Calculations on absorbed moisture (a single H2O, molecular or as two -OH groups) in InGaZnO₄ quenched to the amorphous state at 270 K/ps (at a site beside a void where it rests at charge 0 as two hydroxyls, with O bonded to Zn at 2.00 Å, Zn at 2.06 Å, Ga at 2.11 Å, and O bonded to Zn at 2.06 Å, In at 2.11 Å) with HSE06 (remark: a learned potential made the glass; not checked against measurements, and a related check on crystals missed; one site in one model) yield an energy as two hydroxyls less that as the whole molecule of -0.14 eV.